DFT results

Formula & Space group & Case & Functional & Remark & Surface energy γ [J m⁻²] \\
\hline
monoclinic B5As3Sb2(100) surface & C2 & thickness t = 7.8 Å & r²SCAN+D3(BJ) & - & 1.85 \\
rutile vanadium(IV) oxide(001) surface & - & thickness t = 4.2 Å & MACE-MPA-0 (machine-learned potential) & - & 1.39 \\
H-phase Ti2AlN(10-10) surface & - & thickness t = 12.8 Å & DFT (LDA) & doubtful: it includes the strain energy of another functional's geometry & 2.99 \\
trigonal TaCo2NiSi5(11-20) surface & P3m1 & thickness t = 7.6 Å & DFT (r2SCAN) & doubtful: it includes the strain energy of another functional's geometry & 2.06 \\
hexagonal TiVInC(11-20) surface & P63mc & thickness t = 7.6 Å & BEEF-vdW & doubtful: it includes the strain energy of another functional's geometry & 2.13 \\
orthorhombic YIrGa(001) surface & Pnma & thickness t = 3.8 Å & PET-OMat-S (machine-learned potential) & - & 1.12 \\
tetragonal Ag2CdSiTe4(100) surface & I-42m & thickness t = 6.3 Å & DFT (r2SCAN) & - & 0.22 \\
trigonal Sn2Ge3C(11-20) surface & P3m1 & thickness t = 3.9 Å & DFT-PBEsol & - & 0.64 \\